Computed values

P-31m Ta2N(11-2-1) on Fm-3m PbS(110) was studied in r2SCAN+rVV10 (remark: this method failed a lab check: work of separation), where its ideal work of separation equals 2.14 J m⁻². Within r2SCAN+rVV10, Fddd Sc2Te3(001) on F-43m BeSe(110) is found to have an ideal work of separation of 0.186 J m⁻², a minimum distance across the interface d_min of 2.59 Å and an interface dipole (ID) of 0.0996 eV. P-3m1 PtSe2(0001) on Pm-3m TbMg(110) was studied in r2SCAN+rVV10, where its ideal work of separation equals 2.01 J m⁻², its minimum distance across the interface d_min equals 2.52 Å and its contact potential difference V_CPD equals 1.28 eV. Within r2SCAN+rVV10, Im-3m Na(100) on P-3m1 TiSe2(0001) is found to have an ideal work of separation of 1.22 J m⁻², a minimum distance across the interface d_min of 2.77 Å and a contact potential difference V_CPD of -2.78 eV. P212121 BaSiO3(001) on I-42m Cu2ZnSiTe4(110) was studied in r2SCAN+rVV10, where its ideal work of separation equals 0.530 J m⁻², its minimum distance across the interface d_min equals 1.90 Å and its interface dipole (ID) equals -1.44 eV. Within r2SCAN+rVV10, I4/mmm Sr2TiO4(001) on F-43m CdS(100) is found to have an ideal work of separation of 0.829 J m⁻², a minimum distance across the interface d_min of 2.16 Å and an interface dipole (ID) of -2.22 eV. Within r2SCAN+rVV10, P6/mmm YSi2(10-11) on Pca21 ZrO2(100) (remark: this method failed a lab check: work of separation) is found to have an ideal work of separation of 1.23 J m⁻². I4/mmm Ba2ZnN2(110) on I-42d CuGaSe2(101) was studied in r2SCAN+rVV10, where its ideal work of separation equals 1.40 J m⁻², its minimum distance across the interface d_min equals 1.90 Å and its interface dipole (ID) equals -3.01 eV. Within r2SCAN+rVV10, F-43m CdSe(100) on Fm-3m PbSe(100), fit 2 is found to have an ideal work of separation of 0.606 J m⁻², a minimum distance across the interface d_min of 2.97 Å and an interface dipole (ID) of 0.364 eV. Within r2SCAN+rVV10, P6/mmm VB2(10-12) on Pm-3m Ti3AlC(100) is found to have an ideal work of separation of 4.67 J m⁻², a minimum distance across the interface d_min of 1.62 Å and a contact potential difference V_CPD of -0.590 eV. C2/c Cu6Sn5(001) on P-3m1 PtSe2(0001) was studied in r2SCAN+rVV10, where its ideal work of separation equals 0.774 J m⁻², its minimum distance across the interface d_min equals 2.31 Å and its contact potential difference V_CPD equals -0.466 eV. Fm-3m ZrB12(100) on Fd-3m YNi2(100) was studied in r2SCAN+rVV10, where its ideal work of separation equals 5.04 J m⁻², its minimum distance across the interface d_min equals 2.00 Å and its contact potential difference V_CPD equals 0.782 eV. Within r2SCAN+rVV10, the In(101)–TaN-terminated Ta2N(−12−11) interface is found to have an ideal work of separation of 2.32 J m⁻², an adhesion work (no more than twice the surface energy of the metal) of 1.03 J m⁻², an equilibrium wetting angle θeq of 0 ° and an interfacial separation of 2.29 Å. Within r2SCAN+rVV10, Pm-3m TlBr(100) on R-3c Al2O3(0001) is found to have an ideal work of separation of 0.760 J m⁻², a minimum distance across the interface d_min of 2.42 Å and an interface dipole (ID) of -0.353 eV. I41md NbAs(101) on Imma Zn2SnO4(010) [spinel (110)] was studied in r2SCAN+rVV10 (remark: this method failed a lab check: work of separation), where its ideal work of separation equals 2.58 J m⁻². P4mm PbTiO3(100) on P-3m1 CaZn2As2(10-11) was studied in r2SCAN+rVV10, where its ideal work of separation equals 1.15 J m⁻², its minimum distance across the interface d_min equals 2.11 Å and its interface dipole (ID) equals -0.489 eV.